Ga1 Li4 S8 V1 Zn2 (C2, no. 5) by r²SCAN+rVV10 -> density 2.79 g/cm³, energy relative to competing phases 47 meV per atom, cohesive energy of the solid 3.77 eV atom⁻¹
BaPb6Bi (Fm-3m) by r²SCAN+rVV10 -> net magnetization 0.00 Bohr magnetons per atom
BaThP2 (P63/mmc) by r2SCAN -> theoretical minimum direct energy gap 0.81 eV
Ac1 In1 Li2 Se4 (Ama2, no. 40) by r2SCAN -> formation energy per atom -1.49 eV atom⁻¹